Simulation summary

O transfer to the surface (MoOCl₄* → MoCl₄* + O*) on the Si-terminated (112) slab of tetragonal MoSi₂ with a preadsorbed H layer of 7.3 atoms nm⁻², lateral cell area: 1.24 nm²; harmonic transition-state theory on optB88-vdW//rev-vdW-DF2 (remark: the same calculation in rev-vdW-DF2 missed its lab check on clean surfaces' barriers; the barrier may be too high, as the path starts above the reactants' lowest state; the surface itself rearranges; the layer rearranges into a higher form than its reference, and a lower one may exist; any barrier to entering the layer is left out; may be too fast, as any rise to the separated fragments isn't counted); base-10 logarithm of the reaction probability per incident gas molecule at 300 °C, if not blocked by the layer 0.0
bare Cu2O(111), reacted Hf(MeCp)2Me(OMe) (split into C13H17HfO (on O) and CH3 (on Cu)), coverage 0.81 per nm²; r²SCAN on r²SCAN+rVV10 geometries (remark: another termination may be more stable; the surface is metastable, as it has a lower form; includes a rearrangement of the slab; other products may be lower); change in vacuum level on adsorption (after minus before) -1.22 eV
tantalum hemicarbide (Ta₂C) in P3̄m1, #164, V_C–O complex, O in 6-fold Ta coordination; PBEsol on rescaled r²SCAN geometries (remark: not checked against measurements); binding energy of interstitial oxygen to the vacancy excluding ZPE (positive for attraction) 2.48 eV; energy released when the vacancy captures an interstitial O atom (positive if exothermic, with r²SCAN zero-point correction) 2.49 eV
low-density amorphous InGaZnO₄ (5.53 g/cm³), H atom (neighbours Zn at 1.59 Å (which has 2 O), Zn at 1.94 Å (2 O); nearest O at 2.79 and 2.85 Å) at an O vacancy holding one H (charge -1; as H on metal; the missing O was bonded to 1 Ga and 2 Zn; nearest metals Zn at 1.2 Å, Zn at 1.8 Å, Ga at 1.9 Å, Zn at 3.3 Å and Ga at 3.8 Å); r2SCAN (remark: such values missed their lab check, which had only other elements; a learned potential made the glass; it may ionize in a larger cell; metals trap two of the electrons, and in HSE06 such forms are almost never as stable as charge +1); ²H quadrupole coupling constant C_Q 0.051 MHz; asymmetry η_Q of the quadrupole coupling tensor 0.44
a-InGaZnO (In:Ga:Zn = 1:3:6), O atom (bonded to 1 Ga and 3 Zn; 3.26 Å from the defect) at interstitial H (charge -1; as H on metal; nearest metals In at 1.8 Å, Zn at 1.9 Å, Zn at 2.5 Å, Zn at 3.0 Å and Zn at 3.0 Å); r2SCAN (remark: such values missed their lab check; a learned potential made the glass; usually not the lowest form at this charge); oxygen-17 quadrupolar coupling C_Q -1.86 MHz; asymmetry η_Q of the quadrupole coupling tensor 0.42
aqueous conversion of [V(NH2OH)(H2O)5]³⁺ (octahedral, triplet, ligand bound by 1 O on N, protonated at amine N) to [V(NH2OH)(H2O)6]³⁺ (capped trigonal prismatic, triplet, ligand bound by 1 O on N, protonated at amine N), balanced by liquid water; ligand, in any protonation state: hydroxylamine; LC-ωPBE-D3(BJ)/SMD//B3LYP-D4 with no outer waters (remark: not checked against measurements); standard-state Gibbs free energy change (25 °C) 45.8 kJ/mol
S diffusion along the coincidence interface of Rh(111) with Si-terminated 3C-SiC(111), matched at 4:3 surface cells, rotated by 30°, SiC strained by 0.7% and 0.7%; r2SCAN (remark: this method missed its lab check; an idealized interface); E_m of the S–vacancy complex on Rh sites, ∥ [1̄01] 0.98 eV; E_m of the S–vacancy complex on Rh sites, ∥ [12̄1] 0.98 eV; diffusion barrier of the S interstitial or interstitialcy along [1̄01] 1.36 eV; diffusion barrier of the S interstitial or interstitialcy along [12̄1] 1.36 eV
Co(CH₂CHCH₂)(CO)₃ on Co/Si-terminated CoSi(100) in the presence of preadsorbed CH₃ (5.1 × 10¹⁴ cm⁻²), lateral cell area: 1.56 nm²; RPBE//rev-vdW-DF2 (remark: the same calculation in rev-vdW-DF2 missed its lab check on clean surfaces; an adsorbed state may be short-lived); coverage-induced change in adsorption energy from the clean surface (positive if weaker) 1.06 eV
Ag-doped Σ9 (114)[11̄0] symmetric tilt grain boundary of fcc Rh, one solute per 1.23 nm² of GB, occupying the Rh site that is most compressed; r2SCAN (remark: this method missed its lab check); segregation energy ΔE_seg from a bulk Rh substitutional site (negative if bound) 0.02 eV
polar orthorhombic (Pca21) Hf0.5Zr0.5O2 with Al on 6.25% of the cation sites and F on 3.12% of the anion sites, stress-free, one quasi-random Hf15Zr15Al2O62F2 cell, uniform polarization reversal through the tetragonal structure; r2SCAN (remark: the same calculation in r2SCAN+rVV10 missed its lab check; the tetragonal structure is distorted; real films switch at far lower fields); theoretical intrinsic coercivity from the steepest slope of the polarization-reversal path, forward 10.3 MV/cm; intrinsic E_c from the steepest slope of the path (backward) 10.1 MV/cm
MgZnO₂ (Pmc21) with 6.25% of the Mg sites occupied by Sn (1.3×10²¹ cm⁻³), ordered alloy, periodically repeated neutral dopants, lattice constants fixed at the undoped r2SCAN values, no SOC; LAK on r²SCAN geometries (remark: not checked against measurements); calculated centre of gravity of the lowest impurity band in the gap above the valence-band edge 0.09 eV; calculated impurity band bottom of the lowest in-gap band, above the VBM 0.05 eV; calculated E_top − E_VBM of the lowest in-gap impurity band 0.13 eV; percent occupancy of the lowest impurity band in the forbidden gap 100 %; Sn character of the lowest in-gap impurity band 0.0 %; fraction on the neighbours of Sn of the lowest impurity band in the gap 20 %
Si(111) with singly terminated top-layer atoms (0.9 per nm² carrying F instead of Cl, any others keeping Cl), recoil ejection of SiF from the surface, SiF group with 3 Si–Si bonds to the solid and its Si at 2.07 Å below the outermost atom, launched as a whole with 7.732 eV along the outward normal, 1.15 nm² surface cell, T = 0 K, single trajectory; r²SCAN molecular dynamics; magnetisation integrated within the SiF group's atomic spheres at t = 9.38 fs 0.00 Bohr magnetons; magnetisation integrated within the SiF group's atomic spheres at t = 19.89 fs 0.00 Bohr magnetons; magnetisation integrated within the SiF group's atomic spheres at t = 33.26 fs 0.00 Bohr magnetons; magnetisation integrated within the SiF group's atomic spheres at t = 49.62 fs 0.08 Bohr magnetons; magnetisation integrated within the SiF group's atomic spheres at t = 67.88 fs 0.08 Bohr magnetons; magnetisation integrated within the SiF group's atomic spheres at t = 90.71 fs 0.11 Bohr magnetons
Ru in P63/mmc, N-P pair (interstitial N and P on Ru's site), 96-site supercell, 2.48 Å apart, sharing no host neighbours, N beside 5 Ru; RPBE on rescaled r²SCAN geometries (remark: not checked against measurements; the interaction reaches far, so further shells and periodic images may matter); pair binding energy (positive when binding is favorable) 0.327 eV
polar orthorhombic (Pca21) ZrO2 with Zn on 3.12% of the cation sites and Mo on 3.12% of the cation sites, stress-free, one quasi-random Zr30ZnMoO64 cell; r²SCAN+rVV10; mean polar shift of the anions from ideal fluorite positions 0.280 Å
antiparallel vdW heterojunction of 1L MgBr₂ on 1L SnSe₂ during interlayer slip from AbC-AcB to AbC-BaC, stacking sequence read from the bottom up, capital letters denote anions, lattice-matched by strain; optB86b-vdW (remark: not checked against measurements); lattice parameter 3.829 Å; shift in the vacuum electrostatic potential step, Δ(V_above − V_below) -12.1 mV; half the magnitude of the change in 2D out-of-plane polarization on switching 0.054 pC/m
gas-phase ligand exchange Ti(N(CH3)2)2Cl2 + Al(CH3)3 → Ti(N(CH3)2)2(CH3)Cl + Al(CH3)2Cl; ωB97X-D3(BJ); r(Ti–C) for the bond formed in the first product 2.08 Å; Ti-C Mayer BO (bond formed, product 1) 1.14; Hirshfeld stockholder charge on the first product's titanium atom 0.48 e; Al–Cl internuclear separation for the new bond in the second-listed product 2.11 Å; Mayer bond order of the new Al-Cl bond in the second product 1.14; Hirshfeld partial charge q(Al) in the second product 0.58 e
B_i at the CoSi₂(111)/Ti(0001) CSL interface (Si-terminated CoSi₂), areal solute density 1/0.86 nm⁻², commensurate 7:12 surface cells, θ = 10.9°, ε(Ti) = -2.2%, -2.2%; PBEsol (remark: the same calculation in r2SCAN missed its lab check; an idealized interface, with no sites tried inside the Ti; the partner has distorted; it's nearly two separate defects in one place; the fracture surfaces are metastable; the interface was relaxed in a higher electronic state; on the faces it's nearly two separate defects; the conductor would break within itself first); Rice-Wang ΔW_sep per solute, solute retained on the cleaved CoSi₂ surface (< 0 embrittling) 1.05 eV
cleavage of the Si–Si bond in the Si cluster model Si(SiH₃)(OH)₂-SiH₃ by aqueous F⁻, no further explicit waters, etchant at 1 mol/L, associative path; r²SCAN-D4/SMD//B3LYP-D4 (remark: this method missed its lab check; the change with temperature is unreliable; with so few waters the barrier may be far off); log10 of the pseudo-first-order Eyring rate constant per bond in s⁻¹ at 80 °C and 1 mol/L etchant 9.5
the gas-phase addition W((CH3)3CN)2(N(CH3)2)2 + NH3 → W((CH3)3CNH)((CH3)3CN)(N(CH3)2)2(NH2); transition-state theory with Eckart tunneling on ωB97M-V//ωB97X-D3(BJ) (remark: not checked against measurements; may be far slower at low pressure); base-10 logarithm of the high-pressure-limit probability of reaction per collision at 100 °C -17.3; base-10 logarithm of the high-pressure-limit probability of reaction per collision at 200 °C -15.0; base-10 logarithm of the high-pressure-limit probability of reaction per collision at 300 °C -13.3; base-10 logarithm of the high-pressure-limit probability of reaction per collision at 400 °C -12.1
ZnSe (F-43m) with Li on 1.56% of the Zn sites (3.4×10²⁰ cm⁻³), periodic array of neutral dopants, at the undoped r2SCAN lattice, no spin-orbit coupling; r2SCAN (remark: the same calculation in HSE06 missed its lab check); rigid-band blue shift of the absorption edge of the undoped host at the same hole density 0.186 eV; rigid-band optical mass of the undoped host at the same hole density 0.680 m0; unscreened plasma frequency ħω_p (rigid-band model of the undoped host, same hole density) 0.835 eV
monoclinic zirconium dioxide in P2₁/c, #14, (Ta_Zr + Vac_O) complex, charge 0, spin 1/2, on the O site with 4 Zr at a mean 2.21 Å, about C1 symmetry, nucleus: Zr with 6 O at 2.04 to 2.31 Å, 3.32 Å from the atom with the most spin; PBEsol on HSE06 geometries (remark: hardly checked against measurements for such a metal; the isotropic part is numerically unsure by about 3 MHz; the isotropic part lacks core polarization); isotropic component of the ⁹¹Zr hyperfine tensor 5.16 MHz
interstitial H near the Ge(110)/GeO₂ interface, d = 1.3 Å from interface 2 into a-GeO₂, bonding: 1 O (q = +1), 1 O (q = -1); r2SCAN (remark: one site in one model; one charge is only metastable; the H stays a proton, with its electrons on the stack's own atoms; its depth differs with its charge; the same calculation in HSE06 missed its lab check); thermodynamic charge-state transition energy (+1/-1) from the top of the germanium valence band 0.47 eV
TiN(100) (clean surface), surface N atom (bonded to 5 Ti, and to Ga of the adsorbate; 0.1 Å below the adsorbate-free surface's top heavy atom) beside the adsorbed product of the step GaMe3 → GaMe2* + Me*, coverage = 0.86/nm2; RPBE ΔSCF on r²SCAN+rVV10 geometries (remark: its lab check passed, but had no case like this; the program warned about the relaxation's electronic state; the product may have lower forms); N 1s BE (vs. E_F, one-point calibration to experiment) 396.99 eV; N 1s binding energy shift relative to the substrate peak -0.23 eV
rearranged bare C54-TiSi₂(001) carrying 15.3 adsorbed S per nm², reaction H2S(g) → S(surface) + H2(g), A = 1.57 nm² per surface cell; rev-vdW-DF2//r²SCAN+rVV10 (remark: not checked against measurements; a rebuilt layer, which a real surface needn't reach); average reaction energy from zero to this coverage -1.27 eV